Calculated properties

cubic GaAs (F-43m), interstitial Zn at the As core of the 60° perfect dislocation, Burgers vector 1/2⟨110⟩, line along ⟨110⟩, glide plane (111), core structure: glide set, with a 5/7 ring and a single period, one defect per 16.0 Å of line; DFT (r2SCAN) (remark: this method missed its lab check in Si; the core shifts or is rebuilt, so it depends on the defects' spacing); defect–dislocation interaction energy at E_F = E_g/2 above the VBM, attraction counted as positive, charge 0 at the core and +2 in bulk 2.05 eV; defect–dislocation binding energy for q = +2, positive for attraction 1.69 eV; defect–dislocation binding energy for q = +1, positive for attraction 2.03 eV; defect–dislocation binding energy for q = 0, positive for attraction 2.19 eV
cubic Si (Fd-3m), Mo interstitial at the perfect screw (0°) dislocation, Burgers vector 1/2⟨110⟩, line along ⟨110⟩, core structure: glide set, reconstructed with a double period, one defect per 15.4 Å of line; dielectric-dependent r2SCAN hybrid on r2SCAN geometries (remark: the same calculation in r2SCAN missed its lab check); defect–dislocation binding energy for q = 0, positive for attraction 0.71 eV
SiC (F-43m), Sn on Si's site at the C core of the 90° Shockley partial, Burgers vector 1/6⟨112⟩, line along ⟨110⟩, glide plane (111), core structure: glide set, with the double-period reconstruction, one defect per 12.3 Å of line; DFT (r2SCAN) (remark: this method missed its lab check in Si); defect–dislocation binding energy at E_F = E_V + 0.52 eV, positive for attraction 1.02 eV; defect–dislocation binding energy at E_F = E_V + 1.72 eV, positive for attraction 1.02 eV
cubic Ge (Fd-3m), arsenic replacing germanium at the Shockley partial of 90° character, Burgers vector 1/6⟨112⟩, line along ⟨110⟩, glide plane (111), core structure: glide set, with the single-period reconstruction, one defect per 16.1 Å of line; DFT (r2SCAN) (remark: this method missed its lab check in Si); defect–dislocation binding energy at E_F = E_V + 0.02 eV, positive for attraction 0.23 eV; defect–dislocation binding energy at E_F = E_V + 0.25 eV, positive for attraction 0.65 eV
C (Fd-3m), interstitial He at the 30° Shockley partial, Burgers vector 1/6⟨112⟩, line along ⟨110⟩, glide plane (111), core structure: glide set, with its core atoms paired along the line, one defect per 10.1 Å of line; dielectric-dependent r2SCAN hybrid on r2SCAN geometries (remark: the same calculation in r2SCAN missed its lab check in Si); defect–dislocation binding energy for q = 0, positive for attraction 3.49 eV
cubic GaP (F-43m), nickel interstitial at the Ga-core 30-degree Shockley partial, Burgers vector 1/6⟨112⟩, line along ⟨110⟩, glide plane (111), core structure: glide set, with its core atoms paired along the line, one defect per 15.4 Å of line; HSE06 on r2SCAN geometries (remark: the same calculation in r2SCAN missed its lab check in Si); defect–dislocation binding energy at E_F = E_V + 0.71 eV, positive for attraction 0.67 eV; defect–dislocation binding energy at E_F = E_V + 1.96 eV, positive for attraction 0.58 eV
cubic InP (F-43m), Mn-on-In substitution at the P-core perfect 60° dislocation, Burgers vector 1/2⟨110⟩, line along ⟨110⟩, glide plane (111), core structure: glide set, with a 5/7 ring and a single period, one defect per 16.7 Å of line; DFT (r2SCAN) (remark: this method missed its lab check in Si; the core shifts or is rebuilt, so it depends on the defects' spacing; includes the potential of a charged line, which depends on the cell); defect–dislocation binding energy at E_F = E_V + 0.53 eV, positive for attraction 0.59 eV; defect–dislocation binding energy at E_F = E_V + 0.89 eV, positive for attraction 0.19 eV
hexagonal AlN (P63mc), Ca_Al at a c-type screw threading dislocation, b = [0001], u = [0001], lowest-energy core of those found, linear defect density 1/(10.0 Å); HSE06 on r2SCAN geometries (remark: the same calculation in r2SCAN missed its lab check in Si); defect–dislocation binding energy at E_F = E_V + 1.8 eV, positive for attraction 4.42 eV; defect–dislocation binding energy at E_F = E_V + 3.94 eV, positive for attraction 4.19 eV